Computed values

We ran transition-state theory on r²SCAN+rVV10 (no better than guessing on published processes) on the initial uptake of trimethylaluminium with no inhibitor on clean Cu(111) vs. amorphous Al2O3 with 7.2 OH/nm² (precursor at 10 Pa) (remark: this method missed its lab check on sticking probabilities; first steps on ideal surfaces, not a film's selectivity; one patch of a glass that a learned potential made; the limits are for a further step that takes 1 s or no time; the slab has a lower form; this approach missed its lab check on selectivity; uptake on Cu(111) may be too high) and found that its lower limit of log10 of the uptake rate on Cu(111) over that on Al2O3 (150 °C) is -2.6, its lower limit of log10 of the uptake rate on Cu(111) over that on Al2O3 (250 °C) is -3.0, its lower limit of log10 of the uptake rate on Cu(111) over that on Al2O3 (350 °C) is -3.2, its upper limit of log10 of the uptake rate on Cu(111) over that on Al2O3 (150 °C) is 0.0, its upper limit of log10 of the uptake rate on Cu(111) over that on Al2O3 (250 °C) is 0.0 and its upper limit of log10 of the uptake rate on Cu(111) over that on Al2O3 (350 °C) is 0.0.